formula & symmetry & system & method & remark & result \\
\hline
SrBa$_{2}$PbTeSe$_{3}$ & Pm, monoclinic & - & r2SCAN+rVV10 & doubtful: it includes the strain energy of another functional's geometry & formation energy -1.86 eV/atom \\
Ba$_{4}$FeCuO$_{6}$ & C2/m, monoclinic & - & DFT-HSE06 & - & magnetization M 0.25 μB/atom \\
RbBrCl2 & R-3m & - & vdW-DF2 & - & C13 6.72 GPa; C33 43.75 GPa; C44 5.25 GPa; ν$_{VRH}$ 0.329; polycrystalline longitudinal elastic wave velocity v$_{l}$ 2.800 km s⁻¹; S-wave velocity of the polycrystalline material 1.415 km s⁻¹ \\
Zr$_{2}$MoPd & P4/mmm, tetragonal & using the Ta$_{2}$MoPd cell parameters & PBEsol+SOC & - & N(E) within ~0.2 eV of E$_{F}$ 0.594 states/eV per atom; average Fermi velocity 3.541 10⁵ m/s \\
Al$_{3}$AsSb$_{2}$ & P3m1, trigonal & - & DFT-r2SCAN & - & lowest zone-center optical phonon frequency (negative if imaginary) 50.48 cm⁻¹; average lattice thermal conductivity at 300 K 38.94 W/m·K; κ$_{L}$ perpendicular to c at 300 K 41.28 W/m·K; κ$_{L}$ along the c axis at 300 K 34.26 W/m·K; direction-averaged lattice contribution to the thermal conductivity at 300 K with every element isotopically pure 39.94 W/m·K \\
Ga$_{4}$AlAsBi$_{4}$ & R3m, rhombohedral & - & PET-OMAD-S (machine-learned potential) & without LO-TO splitting & highest-frequency Γ mode without LO–TO splitting 285 cm⁻¹ \\
TlGa$_{3}$Al$_{2}$P$_{6}$ & P3m1, trigonal & - & HISS & - & calculated band gap E$_{g}$ 1.63 eV \\
La$_{6}$TlIn$_{3}$ & Pmm2, orthorhombic & - & PET-OMAD-S (machine-learned potential) & - & highest Gamma-point phonon wavenumber of the calculated cell 146.1 cm⁻¹; mixing energy relative to La$_{3}$In$_{2}$ and La$_{3}$Tl$_{2}$ in the Immm structure -0.726 meV/atom \\
InAlPSb & Pmm2, orthorhombic & at 6 GPa & PBEsol+D3 & - & cell volume per atom 24.4 Å^3/atom \\
BaRuSb & P4/nmm, tetragonal & - & AM05 & - & formation energy -0.46 eV/atom \\
Ta$_{3}$NbC$_{2}$N$_{2}$ & Pmm2, orthorhombic & - & DFT-r2SCAN & - & N(E) within ~0.2 eV of E$_{F}$ 0.497 states/eV per atom \\
CaSn$_{2}$Bi & P4/mmm, tetragonal & - & MACE-MPA-0 (machine-learned potential) & - & Hill-averaged shear modulus G$_{H}$ 13.91 GPa; Young's modulus (Voigt–Reuss–Hill average) 37.35 GPa; C11 53.75 GPa; C12 31.15 GPa; C13 33.77 GPa; C33 50.42 GPa \\
B11 TiAg & P4/nmm, tetragonal & ε_[110] = +1.6%, uniaxial & DFT-HSE06 & without LO-TO splitting & highest-frequency Γ mode without LO–TO splitting 316 cm⁻¹ \\
Ru$_{2}$Cu & I4/mmm, tetragonal & - & DFT-r2SCAN & - & theoretical density 11.28 g cm⁻³; avg. NN distance r$_{NN}$ 2.588 angstrom; a 2.714 angstrom; unit-cell edge length c 10.62 angstrom; average Cu-site bond length (12 nearest neighbors) 2.661 angstrom \\
ordered AlAs$_{0.25}$Sb$_{0.75}$ & P3m1, trigonal & - & DFT (LDA) & - & C13 28.92 GPa; C33 126.3 GPa; C44 26.71 GPa; ν$_{VRH}$ 0.265; Vickers hardness H$_{V}$ from an empirical formula 4.992 GPa; polycrystalline longitudinal elastic wave velocity v$_{l}$ 4.939 km s⁻¹ \\
MgScSn2 & P4/mmm & - & MACE-MPA-0 (machine-learned potential) & - & lowest zone-center optical phonon frequency (negative if imaginary) 89.99 cm⁻¹ \\